Simulation summary

When the gas-phase dissociative electron attachment e⁻ + VOF2 → VF2 + O⁻ is calculated with CCSD(T)//ωB97X-D3(BJ) (remark: not checked against measurements; some of this molecule's thresholds have a large triples correction), the thermochemical reaction threshold ΔE(0 K) is 4.72 eV.
When a vacancy of N next to a vacancy of Si in β-Si3N4 [P63/m] (on the N site with 3 Si neighbours at a mean 1.74 Å, net spin 1 μB at charge 0 and 0 μB at charge -1, in a metastable form at charge 0) is calculated with HISS, the generalised configuration coordinate offset ΔQ between the 0 and -1 charge states is 0.97 amu^½ Å and the largest atomic displacement between the 0 and -1 charge states is 0.10 angstrom.
When PH₃ on pristine freestanding graphene (molecular adsorption, coverage 0.77 nm⁻²) is calculated with r2SCAN+rVV10 (remark: not checked against measurements), the adsorption energy, defined as E(adsorbate/surface) − E(surface) − E(free adsorbate) is -0.19 eV.
When W(100) with one W atom 4.6 Å below the surface replaced by F (F moves off-site on relaxation) is calculated with rev-vdW-DF2, the perpendicular height of fluorine measured from the outermost atoms of the clean surface is -5.56 angstrom, the F off-centering distance is 0.92 angstrom, the closest fluorine–tungsten contact distance is 2.25 angstrom, the Bader charge of the fluorine atom is -0.77 e and the maximal displacement magnitude among host atoms is 0.06 angstrom.
We ran r2SCAN with HSE06 band edges on a Sb_Ta center in B-Ta₂O₅ [#15] (remark: such peaks were too low in GaN) and found that its peak photon energy emitted if hole capture by the -2 charge state is radiative is 2.41 eV.
When antipolar Pbca-ZrO₂ with 12.5% of the host cations replaced by indium and 12.5% by niobium (zero stress, one Zr₂₄In₄Nb₄O₆₄ special quasirandom structure (SQS)) is calculated with r²SCAN (remark: not checked against measurements), the min(a_pc, b_pc, c_pc) is 5.029 angstrom, the second-longest pseudocubic lattice parameter is 5.091 angstrom and the longest pseudocubic lattice parameter is 5.254 angstrom.
When Si–N bond cleavage by F⁻ in the silicon nitride cluster model Si(NH₂)F₂-NHSiH₃ in aqueous solution (microsolvated by 3 extra waters, 1 mol/L etchant, associative route) is calculated with ωB97M-V/SMD//B3LYP-D4 (remark: this method missed its lab check), the Gibbs energy change ΔG for forming the prereaction complex from the separated reactants at 25 °C is 27.1 kJ/mol, the relative Gibbs energy of TS1 (Si-O formation, 25 °C, separated reactants taken as zero) is 52.5 kJ/mol, the free energy of intermediate 1 (adduct) at 25 °C with respect to the separated reactants is 28.6 kJ/mol, the TS2 free energy vs. free reactants (2 H transfers, 25 °C) is 51.9 kJ/mol, the ΔG(separated reactants → adduct Int2) at 25 °C is 21.3 kJ/mol and the free energy of the third transition state (2 hydrogen transfers) relative to the isolated reactants at 25 °C is 21.9 kJ/mol.
When a single gas-phase pair of neutral Li and Kr atoms (lowest state found, a positive value means Kr is the positive end of the dipole) is calculated with scalar-relativistic r2SCAN, the dipole moment μ at an interatomic distance of 2.4 Å is 3.43 D, the dipole moment μ at an interatomic distance of 2.6 Å is 2.98 D, the dipole moment μ at an interatomic distance of 2.8 Å is 2.49 D, the dipole moment μ at an interatomic distance of 3 Å is 1.96 D and the dipole moment μ at an interatomic distance of 3.25 Å is 1.37 D.
When Ga on Ti's site in tetragonal BaTiO3 [P4mm] is calculated with DD-RSH-CAM (remark: the perfect host is probably unstable at 0 K; this method missed its lab check), the (+1/-1) transition level above the valence band is 0.99 eV and the (+1/-1) transition level below the conduction band is 3.36 eV.
When the gas-phase reaction Mo(CO)5 + HOSiH2OSiH2OH → MoH(OSiH2OSiH2OH)(CO)5 (second reactant: a molecular model of a pair of neighbouring silanols; surface modeled: silica) is calculated with PBE0-D3(BJ)//ωB97X-D3(BJ) (remark: not checked against measurements; a proton relay through the neighboring OH wasn't searched, and can be far lower), the activation enthalpy at 298 K relative to the separated reactants on the singlet surface is 74.0 kJ/mol.
When a Zn atom (bonded to 4 O; 3.28 Å from the defect) at interstitial H (charge -1; as H on metal; nearest metals In at 1.8 Å, In at 2.8 Å, Zn at 3.1 Å, Ga at 3.1 Å and Zn at 3.3 Å) in amorphous InGaZnO₄ generated with a cooling rate of 270 K/ps is calculated with r²SCAN (remark: such values missed their lab check; a learned potential made the glass; usually not the lowest form at this charge), the C_Q(⁶⁷Zn) is 21.8 MHz and the η_Q is 0.71.
We ran LAK on r2SCAN geometries on a Zn atom (bonded to 4 O; 3.77 Å from the defect) (the lower in coupling of 2 such) at an O vacancy holding two H (charge 0; as two H on metals; the missing O was bonded to 2 Ga and 1 Zn; nearest metals Ga at 1.7 Å, Zn at 2.0 Å, Ga at 2.0 Å, Ga at 3.1 Å and In at 3.4 Å) in amorphous In-Ga-Zn-O (In:Ga:Zn = 1:3:2) (remark: such values missed their lab check; a learned potential made the glass; the sign means little, as η is near 1) and found that its C_Q(⁶⁷Zn) is 17.3 MHz.